Calculated properties

[optB86b-vdW] antiparallel bilayer ZrSe₂ halfway between the AbC AcB and AbC BaC stackings, under 8 GPa of vertical compressive stress, atomic planes lettered upward, capitals mark anions (remark: not checked against measurements; sensitive to the choice of valence shells): total energy (enthalpy) minus that of the AbC AcB stacking = 59.45 meV per unit cell, vdW gap d_vdW (atomic plane to atomic plane) = 2.609 angstrom
[r2SCAN+rVV10] an antiparallel bilayer of HfSe2 with its upper layer shifted 1/6 of the cell's long diagonal from AbC CbA stacking, under a vertical pressure of 4 GPa, sites lettered from the bottom, anions in capitals, AbC AcB is at 1/3 (remark: not checked against measurements): total energy (enthalpy) minus that of the AbC AcB stacking = 121.95 meV per unit cell, vdW gap d_vdW (atomic plane to atomic plane) = 3.074 angstrom, electrostatic potential difference (vacuum above minus vacuum below) = 25.2 mV
[DFT (LDA)] antiparallel bilayer PtS₂ halfway between the AbC AcB and AbC BaC stackings, under 8 GPa of vertical compressive stress, atomic planes lettered upward, capitals mark anions (remark: not checked against measurements): total energy (enthalpy) minus that of the AbC AcB stacking = 84.86 meV per unit cell, vdW gap d_vdW (atomic plane to atomic plane) = 2.282 angstrom
[HSE06-D3(BJ) on r2SCAN+rVV10 geometries] double-layer HfS₂ with a 180° interlayer rotation and atomic planes stacked AbC CbA from bottom to top, under 2 GPa of vertical compressive stress, atomic planes lettered upward, capitals mark anions (remark: not checked against measurements; sensitive to the layer spacing, which this method didn't relax): total energy (enthalpy) minus that of the AbC AcB stacking = 159.27 meV per unit cell
[HSE06-D3(BJ) on r2SCAN+rVV10 geometries] double-layer SnSe₂ with a 180° interlayer rotation and atomic planes stacked AbC CbA from bottom to top, under 1 GPa of vertical compressive stress, atomic planes lettered upward, capitals mark anions (remark: not checked against measurements; sensitive to the layer spacing, which this method didn't relax): total energy (enthalpy) minus that of the AbC AcB stacking = 208.58 meV per unit cell
[HSE06-D3(BJ) on r2SCAN+rVV10 geometries] antiparallel bilayer PtSe₂ halfway between the AbC AcB and AbC BaC stackings, under 2 GPa of vertical compressive stress, atomic planes lettered upward, capitals mark anions (remark: not checked against measurements; sensitive to the layer spacing, which this method didn't relax): total energy (enthalpy) minus that of the AbC AcB stacking = 64.75 meV per unit cell
[DFT (LDA)] antiparallel bilayer SnS₂ halfway between the AbC AcB and AbC BaC stackings, under 1 GPa of vertical compressive stress, atomic planes lettered upward, capitals mark anions (remark: not checked against measurements): total energy (enthalpy) minus that of the AbC AcB stacking = 33.49 meV per unit cell, vdW gap d_vdW (atomic plane to atomic plane) = 2.787 angstrom